crystal  system  method  remark  segregation energy from its most stable site in bulk Cu (negative if bound) (most stable site) [eV]
Al in fcc Cu (at the Σ3 (111)[1-10] coherent twin STGB)  GB solute coverage = 1.51 atoms nm⁻²  DFT-r2SCAN  this method missed its lab check; the solute's site lies off the boundary plane  0.00